DFT results

crystal  case  theory  remark  energy barrier for migration along [-111] of the pair formed by Cl on a Mo site and a Mo vacancy [eV]  Cl interstitial(cy) migration barrier along [-111] [eV]  Cl interstitial(cy) migration barrier along [1-12] [eV]
Cl diffusion along the coincidence interface of Mo(110) with Si-terminated 3C-SiC(111)  surface cell ratio 6:5, misorientation 19.5°, ε1 = 2.3% and ε2 = 0.2% in SiC  r²SCAN  this method missed its lab check; an idealized interface  2.78  1.57  2.04